First-principles data

Q: What does r2SCAN+rVV10 give for a single Pd adatom on bare AlN(10-10)?
A: The distance to the closest N atom at the energetically most favorable site is 2.07 Å, the Δz from the clean surface's topmost atom, at the most stable binding site is 1.66 Å, the Bader charge at the preferred adsorption site is -0.26 e and the magnitude of the adatom's Hirshfeld magnetic moment (spin only) at the lowest-energy site is 0.00 μ_B.